r2SCAN shifted to the HSE06 gap gives Nb4Na2O11 [R-3c] a photon energy at which the direct absorption coefficient reaches 1 μm⁻¹ of 4.35 eV, a calculated blueshift of the absorption onset from the bandgap of 0.19 eV, a photon energy at which the direct absorption coefficient reaches 10 μm⁻¹ of 4.48 eV, a direct absorption coefficient at 589 nm of 0.00 per μm and a limiting efficiency of a 0.5-micrometre-thick solar cell based on the direct absorption spectrum of 0.0 %. r2SCAN gives PdZr2Hf [P4/mmm] a CIELAB lightness of 84, a CIE a* of -2, a CIE b* of 10 and a CIELAB chroma C* of 10. r2SCAN gives Al2GaPtCa [I4mm] an electron occupation of the 5d subshell per platinum atom of 9.1, an occupied Pt 5d band centre relative to E_F of -3.93 eV, an electron occupation of the 4s subshell per gallium atom of 1.2, an occupied Ga 4s band centre relative to E_F of -6.46 eV, an electron occupation of the 4p subshell per gallium atom of 2.7 and an occupied Ga 4p band centre relative to E_F of -2.60 eV. r2SCAN+U gives PbNi6Mn2Te3O18 [P63/m] an electron occupation of the 3d subshell per manganese atom of 5.2, a VBM-referenced center of mass of the occupied Mn 3d partial DOS of -2.09 eV, an electron occupation of the 5s subshell per tellurium atom of 0.7, a VBM-referenced center of mass of the occupied Te 5s partial DOS of -10.25 eV, an electron occupation of the 5p subshell per tellurium atom of 1.3 and a VBM-referenced center of mass of the occupied Te 5p partial DOS of -6.14 eV.